First-principles data

* rhombohedral WS2: r²SCAN+D4 crystallographic density Dx 7.53 g/cm3, decomposition energy (negative if stable) -920 meV atom⁻¹; vs lab value: density 7.73 g/cm³ (3R)
* Li2MgSiTe4 [I-4]: HSE06+D3 cell volume per atom 28.5 Å³ per atom
* LuPaZrO6 [C2/c]: hybrid DFT (HSE06) cell volume per atom 12.1 Å³ per atom
* ErPt [Pnma]: DFT (r2SCAN) bulk elastic modulus 118 GPa